Simulation summary

When LiSb3O4I2 in Amm2 is calculated with r2SCAN shifted to the HSE06 gap, the computed absorption onset energy minus bandgap is 0.63 eV, the threshold energy for direct absorption of 10 per micrometer is 3.06 eV, the direct contribution to the absorption coefficient at 589 nm is 0.00 per μm and the ideal PCE at 0.5 μm absorber thickness (direct transitions only) is 5.6 %. We ran r2SCAN+rVV10 shifted to the HSE06 gap on Pb3Te2S in Immm, No. 71 and found that its computed absorption onset energy minus bandgap is 0.32 eV, its threshold energy for direct absorption of 10 per micrometer is 1.66 eV, its direct contribution to the absorption coefficient at 589 nm is 44 per μm and its ideal PCE at 0.5 μm absorber thickness (direct transitions only) is 23.0 %.